Computed values

1. Mg4Pd5PtP6 (space group Immm): r²SCAN density ρ 6.43 g/cm^3, signed distance to the hull of all other phases (positive above) 159 meV atom⁻¹, cohesion energy 3.89 eV/atom, electronic density of states at the Fermi level N(EF) 0.31 per eV per atom
2. magnesium mercury cadmium sulfide (Mg2HgCdS4) (space group I-42m, no. 121): r2SCAN+rVV10 density ρ 4.27 g/cm^3, signed distance to the hull of all other phases (positive above) 44 meV atom⁻¹, cohesion energy 3.31 eV/atom
3. LiY4Al3 intermetallic (space group Im-3m, no. 229): r²SCAN density ρ 3.86 g/cm^3, signed distance to the hull of all other phases (positive above) -3 meV atom⁻¹, cohesion energy 3.98 eV/atom, electronic density of states at the Fermi level N(EF) 0.60 per eV per atom
4. CdGaON (space group Pca2_1, no. 29): r²SCAN density ρ 6.55 g/cm^3, signed distance to the hull of all other phases (positive above) 50 meV atom⁻¹, cohesion energy 3.79 eV/atom
5. Tb3In5S12 (space group P21/m): HSE density ρ 5.29 g/cm^3, signed distance to the hull of all other phases (positive above) 11 meV atom⁻¹; vs experiment: density = 5.4 g/cm³ (monoclinic)
6. Th3Au intermetallic (space group Cmcm, no. 63): r2SCAN+rVV10 density ρ 12.68 g/cm^3, signed distance to the hull of all other phases (positive above) 18 meV atom⁻¹, cohesion energy 6.03 eV/atom, electronic density of states at the Fermi level N(EF) 1.01 per eV per atom
7. magnesium oxide (MgO2) (space group Pa-3, no. 205): r²SCAN density ρ 3.33 g/cm^3, signed distance to the hull of all other phases (positive above) 120 meV atom⁻¹, cohesion energy 4.33 eV/atom; vs experiment: density = 3.3 g/cm³, cohesive energy = 303.6 kcal/mol (single crystal, atomization enthalpy at 298.15 K)
8. calcium magnesium telluride (Ca3MgTe4) (space group Cmmm, no. 65): r2SCAN+rVV10 density ρ 4.44 g/cm^3, signed distance to the hull of all other phases (positive above) 32 meV atom⁻¹, cohesion energy 3.97 eV/atom
9. CdSb2F8 (space group C2/c, no. 15): optB86b-vdW density ρ 5.19 g/cm^3, signed distance to the hull of all other phases (positive above) 30 meV atom⁻¹
10. YScZn intermetallic (space group P4/nmm, no. 129): r2SCAN+rVV10 density ρ 4.76 g/cm^3, signed distance to the hull of all other phases (positive above) 37 meV atom⁻¹, cohesion energy 3.66 eV/atom, electronic density of states at the Fermi level N(EF) 0.75 per eV per atom
11. BaLaCuO2(BO3) (space group P4bm, no. 100): r²SCAN density ρ 6.12 g/cm^3, signed distance to the hull of all other phases (positive above) -16 meV atom⁻¹, cohesion energy 6.09 eV/atom
12. KScGe2O6 (space group C2/c, no. 15): r²SCAN density ρ 4.10 g/cm^3, signed distance to the hull of all other phases (positive above) -17 meV atom⁻¹, cohesion energy 5.40 eV/atom
13. Co5Ir2 intermetallic (space group C2/m, no. 12): r²SCAN density ρ 13.25 g/cm^3, signed distance to the hull of all other phases (positive above) 36 meV atom⁻¹, cohesion energy 5.38 eV/atom, electronic density of states at the Fermi level N(EF) 0.76 per eV per atom
14. InVO4-III: r²SCAN density ρ 4.69 g/cm^3, signed distance to the hull of all other phases (positive above) -44 meV atom⁻¹, cohesion energy 5.33 eV/atom; vs experiment: InVO4 (phase not stated): density = 4.61 g/cm³ (crystalline phase)
15. lithium scandium oxide (Li5ScO4) (space group Pbca, no. 61): r²SCAN density ρ 2.38 g/cm^3, signed distance to the hull of all other phases (positive above) 69 meV atom⁻¹, cohesion energy 4.74 eV/atom
16. GeSiS4 (space group I-4, no. 82): r²SCAN density ρ 2.72 g/cm^3, signed distance to the hull of all other phases (positive above) 9 meV atom⁻¹, cohesion energy 3.97 eV/atom